Task: estimate the ωB97M-V/SMD//B3LYP-D4 result for the aqueous cleavage of the Si-N bond of Si(NH2)2(OH)-NHSiH3 (a cluster model of silicon nitride) by F⁻ (no further explicit waters, etchant at 1 mol/L, associative path) (remark: this method missed its lab check; with so few waters the separated reactants lie too high, so the etchant seems too reactive).
Answer: Gibbs free energy of the reactant complex relative to the separated reactants at 25 °C -25.3 kJ/mol, Gibbs free energy of the first transition state (Si-F bond formation) relative to the separated reactants at 25 °C 7.7 kJ/mol, Gibbs free energy change for forming the intermediate adduct from the separated reactants at 25 °C -28.3 kJ/mol, G_rel of transition state 2 (H transfer and Si–N bond rupture, 25 °C, zero at the isolated reactants) 44.1 kJ/mol and Gibbs free energy of the product complex relative to the separated reactants at 25 °C -37.3 kJ/mol

Q: What does ωB97M-V/SMD//B3LYP-D4 give for the aqueous oxidation of the Si-Si bond of SiH(OSiH3)(SiH3)-SiH3 (a cluster model of silicon's native oxide) by H2O2 with HCl (3 further explicit waters, etchant at 1 mol/L, its parts already together, one-step oxidation) (remark: this method missed its lab check)?
A: The Gibbs free energy of the reactant complex relative to the separated reactants at 25 °C is 31.2 kJ/mol, the Gibbs energy barrier ΔG‡ from separated reactants, Si-Si and O-O rupture with 2 Si-O bonds formed and 2 H transfers, 25 °C is 113.2 kJ/mol and the Gibbs free energy of the product complex relative to the separated reactants at 25 °C is -501.3 kJ/mol.